Computed values

Calculations on the neutral point defect Cd_Sn (site 2 of 2) in triclinic SnCdSe₂ in P1̄ (24-atom cell) with DFT-HSE06 yield a calculated highest occupied to lowest unoccupied eigenvalue gap of 0.000 eV. Calculations on the point defect P_O (site 4 of 11) in triclinic Ca₅Ge₃O₁₁ in P1̄ (1 in 22) with GW (G0W0@r2SCAN) yield a calculated highest occupied to lowest unoccupied eigenvalue gap of 2.658 eV. Calculations on the point defect Zn_Ga (site 6 of 7) in rhombohedral Ga₇As₅Sb₂ in R3m (14.3% Zn) with DFT-PBEsol yield a calculated highest occupied to lowest unoccupied eigenvalue gap of 0.000 eV. With SG4, we obtain for the point defect Cd_In in tetragonal In₂CuAuTe₄ in I4̄2m (1 in 8) a calculated highest occupied to lowest unoccupied eigenvalue gap of 0.000 eV. With DD-RSH-CAM, we obtain for the point defect N_O (site 2 of 8) in monoclinic SiO₂ in C2/m (1 in 24) a calculated highest occupied to lowest unoccupied eigenvalue gap of 7.666 eV, a net spin magnetization integrated over the cell of 1 μB and a maximum spin magnetic moment on a single atom of 0.641 μB. With DFT-PBEsol, we obtain for the point defect P_Se (site 3 of 3) in rhombohedral SnPb₄S₂Se₃ in R3m (1 in 12) a calculated highest occupied to lowest unoccupied eigenvalue gap of 0.000 eV. Calculations on a neutral P vacancy (site 2 of 2) in Al3PAsSb in P3m1 (48-atom cell) with DFT-PBEsol yield a calculated highest occupied to lowest unoccupied eigenvalue gap of 0.000 eV. With DFT-HSE06, we obtain for rhombohedral BaB₂VO₆ in R3̄ a calculated highest occupied to lowest unoccupied eigenvalue gap of 2.744 eV and a maximum spin magnetic moment on a single atom of 0.987 μB. With DFT-HSE06, we obtain for the neutral point defect Hg_Ba in cubic BiHgBaRb in F4̄3m (32-atom cell) a calculated highest occupied to lowest unoccupied eigenvalue gap of 0.558 eV. Calculations on triclinic SnPbSTe in P1̄ with DFT-HSE06 yield a calculated highest occupied to lowest unoccupied eigenvalue gap of 0.176 eV. Calculations on the neutral point defect V_In in InN (36-atom cell) with DFT-r2SCAN yield a calculated highest occupied to lowest unoccupied eigenvalue gap of 0.000 eV. Calculations on the point defect Pd_Mg in chalcopyrite MgSiAs₂ (1 in 16) with DFT-PBEsol yield a calculated highest occupied to lowest unoccupied eigenvalue gap of 0.468 eV. Calculations on the point defect Ag_Pt (site 2 of 3) in tetragonal PtS in P4₂/m (1 in 16) with r2SCAN+rVV10 yield a calculated highest occupied to lowest unoccupied eigenvalue gap of 0.000 eV. Calculations on the point defect In_Ga (site 2 of 3) in orthorhombic AlGa₅Sb₆ in Pmm2 (1 in 10) with DFT-PBEsol yield a calculated highest occupied to lowest unoccupied eigenvalue gap of 0.121 eV. Calculations on the point defect Ru_Al in 2H-AlCuO₂ in P6₃/mmc (12.5% Ru) with DFT-HSE06 yield a calculated highest occupied to lowest unoccupied eigenvalue gap of 1.853 eV, a net spin magnetization integrated over the cell of 1 μB and a maximum spin magnetic moment on a single atom of 0.858 μB. Calculations on Ag substituting for Bi (site 2 of 3) in nevskite (BiSe) in P-3m1 (1 in 18) with HSE06+D3(BJ) yield a calculated highest occupied to lowest unoccupied eigenvalue gap of 0.000 eV. Calculations on a neutral B vacancy (site 3 of 3) in Fe3B7O13Cl in R3c (48-atom cell) with DFT-PBEsol yield a calculated highest occupied to lowest unoccupied eigenvalue gap of 0.000 eV. With DFT-HSE06, we obtain for monoclinic In₆N₃PAs₂ in Cm a calculated highest occupied to lowest unoccupied eigenvalue gap of 0.000 eV. Calculations on the point defect Zn_Mo in wolframite-type MoMgO₄ (1 in 4) with DD-RSH-CAM yield a calculated highest occupied to lowest unoccupied eigenvalue gap of 3.089 eV, a net spin magnetization integrated over the cell of 4 μB and a maximum spin magnetic moment on a single atom of 0.911 μB. With LAK, we obtain for the neutral point defect V_Nb in rhombohedral Sn₂Ni₂NbY in R3m (24-atom cell) a calculated highest occupied to lowest unoccupied eigenvalue gap of 0.000 eV. Calculations on a neutral Pb-on-Se antisite (next to 4 Pb and 2 Sn) in Pb4SnSe2Te3 in Cm (30-atom cell) with DFT-HSE06 yield a calculated highest occupied to lowest unoccupied eigenvalue gap of 0.000 eV. Calculations on the point defect Rh_Si in B20 CoSi (1 in 16) with r2SCAN+rVV10 yield a calculated highest occupied to lowest unoccupied eigenvalue gap of 0.000 eV. Calculations on the point defect Ga_Si (site 4 of 6) in orthorhombic Si₈CGe₇ in Pmm2 (1 in 16) with DFT-HSE06 yield a calculated highest occupied to lowest unoccupied eigenvalue gap of 0.000 eV. With DFT (LDA), we obtain for the neutral point defect P_Ga (site 4 of 4) in rhombohedral Ga₆N₅P in R3 (24-atom cell) a calculated highest occupied to lowest unoccupied eigenvalue gap of 0.405 eV. With DFT-HSE06, we obtain for a neutral N vacancy (site 2 of 7) in YSc5InN7 in R3m (42-atom cell) a calculated highest occupied to lowest unoccupied eigenvalue gap of 0.000 eV. With DFT-HSE06, we obtain for a neutral Se-on-Pb antisite (site 3 of 7) in Pb7S4Se3 in P1 (28-atom cell) a calculated highest occupied to lowest unoccupied eigenvalue gap of 0.000 eV and a maximum spin magnetic moment on a single atom of 0.000 μB. Calculations on the point defect Ge_As in orthorhombic SnZnPAs in I2₁2₁2₁ (1 in 8) with DFT-PBEsol yield a calculated highest occupied to lowest unoccupied eigenvalue gap of 0.000 eV. Calculations on a neutral Sn vacancy in Cd3SnTe4 in I-42m (32-atom cell) with DFT-HSE06 yield a calculated highest occupied to lowest unoccupied eigenvalue gap of 0.000 eV. Calculations on Li substituting for Ge (site 2 of 4) in Sn3Ge4S3Se4 in Cm (1 in 12) with DFT-HSE06 yield a calculated highest occupied to lowest unoccupied eigenvalue gap of 0.000 eV. Calculations on monoclinic Al₇N₂As₅ in Cm with vdW-DF-cx yield a calculated highest occupied to lowest unoccupied eigenvalue gap of 0.000 eV. With DFT-HSE06, we obtain for trigonal SnGe₁₁ in P31m a calculated highest occupied to lowest unoccupied eigenvalue gap of 0.124 eV. With WC, we obtain for P substituting for S (site 1 of 2) in Ge5S2SeTe2 in Cm (25% P) a calculated highest occupied to lowest unoccupied eigenvalue gap of 0.000 eV.